Computed values

formula & symmetry & theory & theoretical bandgap [eV] \\
\hline
monoclinic cesium lithium lead bromide (Cs$_2$Li$_2$PbBr$_6$) & C2/m, no. 12 & HSE06 hybrid DFT & 4.42 \\
tetragonal intermetallic Mg$_2$CuAl & P4mm, no. 99 & r2SCAN meta-GGA & 0.00 \\
tetragonal La$_2$PoO$_2$ & I4/mmm, no. 139 & r2SCAN meta-GGA & 2.08 \\
Co3Ir & P63/mmc & r2SCAN meta-GGA & 0.00 \\
hexagonal strontium zinc arsenide (Sr$_2$ZnAs$_2$) & P$\bar{6}$m2, no. 187 & HSE06 hybrid DFT & 0.00 \\
C4H12B10O4 & P-1 & HSE06 hybrid DFT & 6.16 \\
CsBaTaS4 & P21/m & HSE06 hybrid DFT & 3.62 \\
triclinic C$_{10}$H$_{10}$S$_8$ & P$\bar{1}$, no. 2 & HSE06 hybrid DFT & 2.63 \\